orthorhombic CdNpO$_4$ (space group Cmmm) by derived from displacements and Berry phases for the dielectric response (r2SCAN) -> lowest polar phonon frequency 140 cm-1
triclinic Mn$_4$O$_7$ (space group P$\bar{1}$) by derived from displacements and Berry phases for the dielectric response (r2SCAN) -> lowest polar phonon frequency 178 cm-1
zircon-type TbCrO$_4$ by derived from displacements and Berry phases for the dielectric response (r2SCAN+U) -> lowest polar phonon frequency 113 cm-1
Zn2MnPd2O8 (space group C2/m) by derived from displacements and Berry phases for the dielectric response (r2SCAN) -> lowest polar phonon frequency 144 cm-1